With HSE06, we obtain for Ni_i in c-boron arsenide a shortest Ni–B bond length, q = +1 of 2.10 Å.